Simulation summary

DFT-PBEsol predicts that the band of the rock of CH3 bonded to Si (mixed with the twist of SiH2 bonded to C and Ge; the higher in wavenumber of 2 such; one mode per cell) at the reacting site after the step SiH3CH3(g) → SiH2CH3* + H* (at neighbouring atoms of two dimers in one row (bare Si and bare Ge)) on clean 2×1-reconstructed Si(001) surface (cell area 2.4 nm²) (remark: the product may have lower forms) has an ω_harm of 849 1/cm. r2SCAN+rVV10 gives the band of the torsion of OH bonded to Si (one mode per cell) at the reacting site after the step Hf-O-H* + ZrCl4 → Hf-O-ZrCl3* + HCl (earlier: HfCl4 binds at O-H and loses Cl as HCl, then H2O replaces the grafted group's Cl with OH, releasing HCl (three times)) on hydroxylated (101) face of α-cristobalite SiO₂ with 4.9 OH nm⁻² present as single silanols (cell area 1.6 nm²) (remark: such values missed their lab check in r2SCAN+rVV10; the product may have lower forms; less sure, as it couples to atoms that were held) an ω_harm of 511 1/cm.